Simulation summary

We ran transition-state theory on r2SCAN+rVV10 on the reaction [C4H10O3P]* + HfI4 → I* + [C4H10O3P]HfI3* at a full inhibitor layer of butylphosphonic acid (bound by BuPO3H2 → PC4H10O3* + ½ H2; 5.7 per nm²), less one molecule per cell, on clean Ru(0001) surface (1.57 nm² cell, gas at 10 Pa) (remark: not checked against measurements; a chelated product may be lower; from a constrained structure, not a true saddle; includes a rearrangement of the surface; the reference layer relaxed to a lower form; the top may be a constrained point on the way into the layer; with estimated vibrations) and found that its log10(k_rev/s⁻¹) at 250 °C is -12.5.
We ran transition-state theory on rev-vdW-DF2//r2SCAN+rVV10 on the reaction [C2H5O]* + HfCl4 → Cl* + [C2H5O]HfCl3 at a full inhibitor layer of ethanol (bound by EtOH + OH* → C2H5O* + H2O; 5.6 per nm²) on Cu2O(100) with 5.6 bridging OH per nm² (a model of copper's native oxide) (1.43 nm² cell, gas at 10 Pa) (remark: not checked against measurements; a higher saddle may lie on the way; an unconfirmed saddle; other bonds change too; with estimated vibrations) and found that its log10(k_rev/s⁻¹) at 250 °C is -4.0.
When the reaction [CH3O]* + Hf(NMe2)4 → NMe2* + [CH3O]Hf(NMe2)3 (Hf(NMe2)4 = tetrakis(dimethylamido)hafnium) at a full inhibitor layer of trimethoxy(propyl)silane (bound by Si(nPr)(OMe)3 → SiC5H13O2* + CH3O*; 1.7 per nm²), less one molecule per cell, on pristine TiN(100) (1.78 nm² cell, gas at 10 Pa) is calculated with transition-state theory on r2SCAN+rVV10 (remark: not checked against measurements; from a constrained structure, not a true saddle; in the adsorbed product the ligand only bridges to the surface; its electronic state is in doubt; the constraint may raise the top; the products lie above the transition state; with estimated vibrations), the log10(k_rev/s⁻¹) at 250 °C is 7.4.
We ran transition-state theory on optB88-vdW//r2SCAN+rVV10 on the reaction O-H* + Ru(EtCp)2 → O-Ru(EtCp)* + EtCpH (Ru(EtCp)2 = bis(ethylcyclopentadienyl)ruthenium) at a full inhibitor layer of acetic acid (bound by AcOH + OH* → C2H3O2* + H2O; 6.7 per nm²), less one molecule per cell, on a-HfO2 with a surface OH coverage of 6.7 per nm² (1.19 nm² cell, gas at 10 Pa) (remark: not checked against measurements; a surface atom is drawn up, over an unknown barrier; an unconfirmed saddle; one patch of a glass that a learned potential made; other bonds change too; with estimated vibrations) and found that its log10(k_rev/s⁻¹) at 250 °C is 7.9.
When the reaction Ru(acac)2(CO)2 → Ru(acac)2(CO)* + CO (Ru(acac)2(CO)2 = bis(acetylacetonato)dicarbonylruthenium) at a full inhibitor layer of acetic acid (bound by AcOH + OH* → C2H3O2* + H2O; 3.4 per nm²) on a-SiO2 with a surface OH coverage of 4.1 per nm² (1.45 nm² cell, gas at 10 Pa) is calculated with transition-state theory on HSE06-D3(BJ)//r2SCAN+rVV10 (remark: not checked against measurements; an unconfirmed saddle; one patch of a glass that a learned potential made; the slab has a lower form; with estimated vibrations), the log10(k_rev/s⁻¹) at 250 °C is 13.0 and the log10 of the probability of reaction per gas-surface collision at 250 °C is -18.1.
When the reaction C5H9O2* + H2 → tBuCOOH + H* at a full inhibitor layer of pivalic acid (bound by tBuCOOH + NH2* → C5H9O2* + NH3; 3.4 per nm²) on a-Si3N4 with 4.3 NH2/nm² and 4.3 NH/nm² (1.16 nm² cell, gas at 10 Pa) is calculated with transition-state theory on optB88-vdW//r2SCAN+rVV10 (remark: r2SCAN+rVV10 missed its lab check on layers' densities and losses; a higher saddle may lie on the way; its edge-sharing tetrahedra may be unusually reactive; one patch of a glass that a learned potential made; the slab has a lower form), the log10(k_rev/s⁻¹) at 250 °C is -4.1 and the log10 of the probability of reaction per gas-surface collision at 250 °C is -21.7.
When the reaction MoOCl4 → MoOCl3* + Cl* at a full inhibitor layer of acetic acid (bound by AcOH → C2H3O2* + ½ H2; 7.4 per nm²) on clean W(110) surface (1.48 nm² cell, gas at 10 Pa) is calculated with transition-state theory on rev-vdW-DF2//r2SCAN+rVV10 (remark: not checked against measurements; each molecule is taken to wait as the bound ion; from a constrained structure, not a true saddle; the inhibitors move aside, over an unknown barrier; the top may be a constrained point on the way into the layer; with estimated vibrations), the log10(k_rev/s⁻¹) at 400 °C is 1.0.
We ran transition-state theory on r2SCAN+rVV10 on the reaction [C6H6N]* + MoCl5 → Cl* + [C6H6N]MoCl4 at a full inhibitor layer of aniline (bound by aniline → C6H6N* + H*; 4.5 per nm²) on bare (001) face of TiSi2 in the C54 structure (Strukturbericht notation) (1.57 nm² cell, gas at 10 Pa) (remark: not checked against measurements; from a constrained structure, not a true saddle; the slab has a lower form; with estimated vibrations) and found that its log10(k_rev/s⁻¹) at 400 °C is 12.4 and its log10 of the probability of reaction per gas-surface collision at 400 °C is -11.3.
When the reaction RuO4 → RuO3* + O* at a full inhibitor layer of butylphosphonic acid (bound by BuPO3H2 → PC4H10O3* + ½ H2; 5.4 per nm²), less one molecule per cell, on bare Cu(111) (1.48 nm² cell, gas at 10 Pa) is calculated with transition-state theory on optB88-vdW//r2SCAN+rVV10 (remark: not checked against measurements; from a constrained structure, not a true saddle; the inhibitors move aside, over an unknown barrier; the reference layer relaxed to a lower form; the top may be a constrained point on the way into the layer; with estimated vibrations), the log10(k_rev/s⁻¹) at 250 °C is 6.2.
When the reaction MoCl5 → MoCl4* + Cl* at a full inhibitor layer of benzotriazole (bound by benzotriazole + OH* → C6H4N3* + H2O; 3.6 per nm²), less one molecule per cell, on amorphous Al2O3 with 7.2 OH per nm² (1.11 nm² cell, gas at 10 Pa) is calculated with transition-state theory on HSE06-D3(BJ)//r2SCAN+rVV10 (remark: not checked against measurements; a product has no bond to the surface, and might desorb; an unconfirmed saddle; one patch of a glass that a learned potential made; other bonds change too; the slab has a lower form; with estimated vibrations), the log10(k_rev/s⁻¹) at 400 °C is 0.7.
We ran transition-state theory on r2SCAN+rVV10 on the reaction RuO4 → RuO3* + O* (with further changes of bonds, opening one of the surface's Si-Si bonds, with one of its O inserted into a bond of the surface) on H-terminated Si(100)-(2×1), one H per surface dimer atom (1.18 nm² cell, gas at 10 Pa) (remark: this method missed its lab check on sticking probabilities; a higher saddle may lie on the way; a lower, reacted state exists; a spin crossing wasn't calculated; a structure isn't fully relaxed; an unconfirmed saddle; other bonds change too; the path was followed in a higher electronic state; with estimated vibrations) and found that its log10(k_rev/s⁻¹) at 250 °C is 10.1 and its log10 of the probability of reaction per gas-surface collision at 250 °C is 0.0.
When the reaction [C6H5N]H* + InMe3 → [C6H5N]InMe2* + CH4 (InMe3 = trimethylindium) at a full inhibitor layer of aniline (bound by aniline → C6H6N* + ½ H2; 2.6 per nm²) on clean Mo(110) surface (1.54 nm² cell, gas at 10 Pa) is calculated with transition-state theory on optB88-vdW//r2SCAN+rVV10 (remark: not checked against measurements; with estimated vibrations), the log10(k_rev/s⁻¹) at 250 °C is -3.0 and the log10 of the probability of reaction per gas-surface collision at 250 °C is -11.7.
We ran transition-state theory on rev-vdW-DF2//r2SCAN+rVV10 on the reaction [C4H12NSi]H* + MoO2Cl2 → [C4H12NSi]MoO2Cl* + HCl at a full inhibitor layer of bis(dimethylamino)dimethylsilane (bound by SiMe2(NMe2)2 + 2 H* → SiC4H13N* + C2H7N; 2.0 per nm²) on amorphous WO3 with 4.1 OH per nm² (a model of tungsten's native oxide) (1.46 nm² cell, gas at 10 Pa) (remark: not checked against measurements; a product has no bond to the surface, and might desorb; from a constrained structure, not a true saddle; one patch of a glass that a learned potential made; other bonds change too; the reference layer relaxed to a lower form; with estimated vibrations) and found that its log10(k_rev/s⁻¹) at 400 °C is 8.6.